Simulation summary

Formula, Space group, System, Theory, Defect formation energy [eV]
AlPt4La2Si3, #21, "neutral interstitial Si, vs. pure elements, 30 atoms/cell", SevenNet-l3i5 (machine-learned potential), 1.6